Computed values

With PBEsol, we obtain for YRhZn<sub>4</sub> (F-43m) a m<sub>h</sub>* (harmonic average over directions) of 0.138 m_0 and a median energy of optical transitions of 2.045 eV.
With HSE06, we obtain for PbTl<sub>2</sub>Se<sub>2</sub>O<sub>8</sub> (R-3m) an incompressibility of 21 GPa.
With HSE06, we obtain for In<sub>4</sub>AlPSb<sub>4</sub> (R3m) an electronic DOS in a window of about ±0.2 eV centered on the Fermi energy of 0.026 states/eV per atom.
Calculations on Sc<sub>4</sub>PAsBi<sub>2</sub> (Imma) (C2/m atomic arrangement with 62% mixed pairs) with MS0 yield an electronic DOS in a window of about ±0.4 eV centered on the Fermi energy of 0.195 states/eV per atom.
With r2SCAN+rVV10, we obtain for Sc<sub>4</sub>RhCo<sub>2</sub>Cd (R-3m) an electronic DOS in a window of about ±0.2 eV centered on the Fermi energy of 0.662 states/eV per atom, a spin polarisation near the Fermi level of -7.31 % and a maximum spin magnetic moment on a single atom of 1.530 μB.
With LDA, we obtain for BaSrTe<sub>2</sub>O<sub>8</sub> (P-3m1) a formation enthalpy of -1.93 eV per atom.
Calculations on pyrochlore Sc2Si2O7 (Fd-3m) (+2.25% shear strain between [001] and [110]) with r2SCAN yield a strain energy per atom of 2.142 meV/atom and a stress in shear of 3.275 GPa.
With rev-vdW-DF2, we obtain for TeAsCl (P3m1) an elastic stiffness coefficient c<sub>13</sub> of 17.84 GPa, an elastic stiffness coefficient c<sub>33</sub> of 36.93 GPa, an elastic stiffness coefficient c<sub>44</sub> of 16.05 GPa and a VRH Poisson's ratio of 0.248.
With r2SCAN+D3(BJ)-ATM, we obtain for rutile MgF2 (P42/mnm) an ε<sub>∞</sub> (isotropic average) of 1.952, a static refractive index n(0) averaged over directions of 1.397 and a double refraction (n<sub>e</sub> − n<sub>o</sub>) of 0.013. Experimentally, MgF2 (P42/mnm) has an electronic permittivity of 1.9 (rutile), a refractive index of 1.39 (at 500 nm, wavelength approximate) and a size of the birefringence of 0.012 (single crystal, green light, optically positive).
With PBEsol, we obtain for Ba<sub>2</sub>SrSn<sub>2</sub>O<sub>7</sub> (I4/mmm) (5 GPa) (remark: doubtful) a m<sub>h</sub>* (harmonic average over directions) of 2.783 m_0.
With r2SCAN, we obtain for PbCdSn2S4 (Imma) a formation enthalpy of -0.51 eV per atom.
Calculations on HfZrS<sub>3</sub>Se (Pm) with r2SCAN+D3(BJ) (remark: doubtful: two programs disagree under rev-vdW-DF2) yield a m<sub>h</sub>* (harmonic average over directions) of 0.747 m_0.
Calculations on ZrNi2Si2 (I4/mmm) (-1% biaxial strain in the (100) plane) with r2SCAN+SOC yield an electronic DOS in a window of about ±0.2 eV centered on the Fermi energy of 0.529 states/eV per atom.
Calculations on chi-WCo<sub>3</sub> ((10-10) biaxial strain, ε<sub>∥</sub> = +1.6%, ε<sub>⊥</sub> = 0) with HSE06 yield a computed E<sub>g</sub> of 0.00 eV.
Calculations on NaFeClBr3 (P1) with N12 yield a computed E<sub>g</sub> of 1.00 eV.
With r2SCAN+rVV10, we obtain for WOBr<sub>2</sub>I<sub>2</sub> (P-1) (P-1 atomic arrangement with 71% mixed pairs) a crystallographic density D<sub>x</sub> of 5.853 g/cm³, an average nearest-neighbor distance ⟨d<sub>NN</sub>⟩ of 2.352 Å, a cell parameter a of 7.013 Å, a unit-cell edge length b of 7.015 Å and a unit-cell parameter c of 7.565 Å.